First-principles data

Crystal, Symmetry, Case, Functional, Remark, Result
Mo, Im-3m, "Si_Mo + O_i defect complex, pair at 1.73 Å in a cell of 108 lattice sites, no bridging host atoms, 5 Mo in the first shell of O", PBEsol on rescaled r2SCAN geometries, "not checked against measurements; the interaction reaches far, so further shells and periodic images may matter", binding energy of the complex (positive if association is favoured) 0.822 eV
reaction Pt(CH3)(Cp)* → Pt(Cp)* + CH3* on Pt(111), -, -, harmonic transition-state theory on RPBE//rev-vdW-DF2, -, "log10 of the site-normalized backward rate constant in s⁻¹ at unit coverages, 300 °C -1.0"
"breakup of surface-bound SiBr3N(CH3)2 into an adsorbed SiBr2N(CH3)2 fragment and one bromine adatom on the scandium/silicon-terminated (010) face of ScSi (c the shortest axis, b the longest)", -, -, RPBE//rev-vdW-DF2, "it probably has a faster way to split; no saddle, as the path falls straight to the products; a reactant or product has no intact minimum; further bonds break past the saddle", "apparent barrier along the proposed path, referenced to the gas-phase reactant -0.13 eV"
ligand redistribution RuCl4(g) + SiH2I2(g) → RuCl3I(g) + SiH2ClI(g), -, -, transition-state theory with Eckart tunneling on PW6B95-D3(BJ)//ωB97X-D3(BJ), "not checked against measurements; a ground state's spin is unsure; part of the path wasn't followed, so the barrier may be higher", log10 k_HPL at 100 °C (k in cm³/molecule/s) -23.0; log10 k_HPL at 200 °C (k in cm³/molecule/s) -21.3; log10 k_HPL at 300 °C (k in cm³/molecule/s) -20.1; log10 k_HPL at 400 °C (k in cm³/molecule/s) -19.3
hydroxylated monoclinic ZrO2(-111) surface (4.5 bridging OH/nm²), -, "O atom (bonded to C; accepting an H bond from O; one of 5 alike) of intact adsorbed dicobalt hexacarbonyl tert-butylacetylene, surface coverage 0.75 nm⁻²", r2SCAN ΔSCF on r2SCAN+rVV10 geometries, "not checked against measurements; at best metastable, as a reacted form is lower; less sure, as electrons probably drifted into a level that the hole pulls down", core-level O 1s binding-energy shift (relative to O bonded to C in gaseous CCTBA) -0.67 eV; final-state (screening) part of the O 1s shift (relative to O bonded to C in gaseous CCTBA) -0.93 eV
RuAl, Pm-3m, "La_Ru, element-rich limits at μi = μi(pure element) or where a vacancy formation energy reaches zero, other compounds neglected", DFT (r2SCAN), not checked against measurements, "La impurity formation energy in the Ru-rich limit, referenced to bulk La 2.95 eV; La impurity formation energy in the Al-rich limit, referenced to bulk La 1.53 eV"
O vacancy near the amorphous La2O3/amorphous HfO2 interface, -, "a-La2O3 side, 0.4 Å from interface 2, local coordination 1 Hf + 3 La", hybrid DFT (HSE06), one site in one model; the glass itself may hold the carrier; this method missed its lab check, "(+1/0) charge transition level above the a-La2O3 VBM 3.80 eV; separation between the amorphous La2O3 conduction-band edge and the +1/0 trap level, EC − Et 0.92 eV; (+1/0) charge transition level above the a-HfO2 VBM 4.54 eV; separation between the amorphous HfO2 conduction-band edge and the +1/0 trap level, EC − Et 1.01 eV"
bixbyite In2O3, Ia-3, "Ti_In-O_i complex, charge +2, spin 1/2, on the In site with 6 O at a mean 2.19 Å, about C1 symmetry, nucleus: In with 6 O at 2.08 to 2.29 Å, 3.21 Å from the atom with the most spin", hybrid DFT (HSE06), the isotropic part lacks core polarization, principal ¹¹⁵In hyperfine coupling constant of smallest magnitude -16.6 MHz; intermediate-magnitude principal value of the ¹¹⁵In hyperfine tensor -16.8 MHz; largest-magnitude principal component of the indium-115 hyperfine interaction -17.7 MHz
bare wurtzite ZnO(10-10) surface, -, "N atom (in C6H14N; bonded to 2 C, and to 2 Zn of the surface) of the adsorbed product of the step SiH3* → SiH2* + H* (earlier: SiH3(NiPr2) dissociates at its bond to NiPr2), surface coverage 0.75 nm⁻²", r2SCAN ΔSCF on r2SCAN+rVV10 geometries, not checked against measurements; the product may have lower forms, chemical shift of the nitrogen 1s binding energy relative to nitrogen bound to 2 C and Si in SiH3(NiPr2) vapour -1.06 eV; initial-state term of the N 1s core-level shift versus N with 2 C and Si neighbours in SiH3(NiPr2) vapour 0.75 eV; screening (final-state) component of the N 1s XPS shift relative to N bonded to 2 C and Si in free SiH3(NiPr2) molecules -1.81 eV
transition state for the gas-phase protolysis reaction WO2Cl2 + CH3SH → WO2(CH3S)Cl + HCl, -, on the singlet potential energy surface, ωB97X-D3(BJ), -, modulus of the imaginary frequency ω‡ 303 cm-1; q_Hirshfeld (first reactant fragment) -0.14 e
the reaction MoF5* + SiI3* → MoF4* + SiFI3* on Si-terminated hexagonal MoSi2(10-11), -, -, rev-vdW-DF2, "this method missed its lab check; the surface itself rearranges; an adsorbate has partly split; the path's real top is probably higher; only an estimate, as no saddle converged", E_act vs. separately adsorbed reactants 1.79 eV
reaction Ru(C2H4)Cp(CO)2* → RuCp(CO)2* + C2H4* on Ru(0001), -, -, harmonic transition-state theory on optB88-vdW//rev-vdW-DF2, "the same calculation in rev-vdW-DF2 missed its lab check on barriers; the path may rise further; only an estimate, as no saddle converged", "log10 of the site-normalized backward rate constant in s⁻¹ at unit coverages, 300 °C 7.5"
Al7BN8, Cm, "Fe_B, atomically ordered alloy", DFT (r2SCAN), -, "Q_Bader(Fe), q = +2 1.57 e; Q_Bader(Fe), q = +1 1.56 e; Q_Bader(Fe), q = 0 1.53 e; Q_Bader(Fe), q = -1 1.19 e"
"SiH4* ⟶ SiH3* + H* on a 5.7 nm⁻² F-precovered, Si-terminated IrSi(011) surface (b < a < c)", -, surface cell area 1.57 nm², rev-vdW-DF2, this method missed its lab check on clean surfaces' barriers; the layer has a lower arrangement that the search missed; the saddle has no imaginary mode on a rigid slab; the surface itself rearranges; the layer rearranges into a lower form than its reference, energy of the activated complex relative to the reactant in the gas phase -1.25 eV
reaction Cu(hfac)(vtms)(g) + 2 Al(CH3CH(CH2)CH3)3(g) → CuAl2(s) + vtms(g) + 19/8 CH3C(CH2)CH3(g) + 13/2 CH2CCH2(g) + 2 H2O(g) + 6 HF(g), -, "hfac: hexafluoroacetylacetonate, vtms: vinyltrimethylsilane, SiC5H12", rev-vdW-DF2, "this method missed its lab check, putting depositions too far uphill", reaction energy from total electronic energies 12.53 eV; reaction free energy at 200 °C with each gas at 1 bar -0.04 eV; reaction free energy at 300 °C with each gas at 1 bar -2.40 eV; reaction free energy at 400 °C with each gas at 1 bar -4.75 eV
rock salt AlN with Ca on 25% of the cation sites and Ge on 25% of the cation sites, -, "stress-free, one quasi-random Al24Ca12Ge12N48 cell", DFT-LDA, the same calculation in r2SCAN+rVV10 missed its lab check, energy relative to the wurtzite phase 283.0 meV per formula unit
α-cristobalite SiO2(101) with 4.9 single silanols per nm², -, "reaction O-GaMe2* + O3 → O-GaMe(OOOMe)* (oxidant's insertion; following O-H* + GaMe3 → O-GaMe2* + CH4; the grafted Ga is bonded to one O and one OH of the surface), 1.63 nm² cell", r2SCAN+rVV10, -, "d_Ga-O (new bond, final state) 1.85 Å; d_C-O (new bond, final state) 1.42 Å"
2H-AlN, -, "Li_Al-Mg_Al complex, charge -1, spin 1, about Cs symmetry, nucleus: Al with 4 N at 1.87 to 1.91 Å, 5.0 Å from the atom with the most spin", PBEsol on HSE06 geometries, -, ²⁷Al quadrupolar coupling constant 4.45 MHz; local spin population from Voronoi analysis 0.003 electrons
gas–solid reaction WO2Cl2(g) + H2(g) -> W(s) + O2(g) + 2 HCl(g), -, -, optB88-vdW//rev-vdW-DF2, "this method missed its lab check, putting depositions too far uphill", reaction energy from total electronic energies 5.92 eV; reaction free energy at 200 °C with each gas at 1 bar 5.27 eV; reaction free energy at 300 °C with each gas at 1 bar 5.13 eV; reaction free energy at 400 °C with each gas at 1 bar 5.00 eV
dissociation of adsorbed O3 into adsorbed O2 and O on Cl-precovered Rh(211) (5.6 Cl atoms per nm²), -, surface cell area 1.07 nm², rev-vdW-DF2, "this method missed its lab check on clean surfaces' barriers; no saddle, as the path falls straight to the products; a reactant or product has no intact minimum", "apparent barrier along the proposed path, referenced to the gas-phase reactant -2.54 eV"
4H-SiC, P63mc, "Cl_C-F_i complex, 4H polytype, charge -1, spin 1/2, on the hexagonal site of C, about C1 symmetry, nucleus: Si with 3 C at 1.83 to 1.84 Å, 1 Cl at 2.53 Å and 2 Si at 2.64 Å, with the most spin", hybrid DFT (HSE06), -, local spin population from Voronoi analysis 0.317 electrons; atomic s spin population ρs (PAW sphere) 0.012 electrons; atomic p spin population ρp (PAW sphere) 0.139 electrons; d-projected spin magnetization within the atom's PAW sphere 0.011 electrons
wurtzite GaN, -, "B_Ga-Be_i complex, charge +2, Cs symmetry, local vibrational mode: the 6th highest of 13, mostly of atoms other than the defect's B and Be, in a phonon gap", DFT (r2SCAN), "its lab check passed, but had no case like this", ω_harm 520 cm-1; harmonic wavenumber ν̃ after ¹¹B → ¹⁰B isotope substitution of the defect boron atom 520 cm-1
Ge(110) surface with each topmost Ge atom bonded to one H atom, -, "etch step Br2(g) → Br (on a further Ge) + Br (on the site's own Ge), with the surface's Ge-Ge and Ge-Ge parted, and Ge-H formed (the first reaction of Br2 near the Ge-Ge chain bond of (*Ge)(*GeH)2GeH), 1.36 nm² surface cell", r2SCAN+rVV10, -, zero-point energy correction to the barrier relative to the adsorbed reactant -0.03 eV; ZPE correction to the transition-state energy relative to the separated reactants -0.04 eV; ZPE(adsorbed reactant state) − ZPE(separated reactants) -0.01 eV; ΔZPE_rxn (separated reactants → product) -0.01 eV
tetragonal perovskite BaTiO3, -, Li_i, hybrid DFT (HSE06), the perfect host is probably unstable at 0 K; a lower state may be missing; this method missed its lab check, max. stable charge state q 1 e; lowest charge state that is stable 0.00 e